Calculated properties

Sr-Ni-Sn compound Sr2Ni2Sn (space group C2/c)
functional: PBE
E_f: -0.28 eV atom⁻¹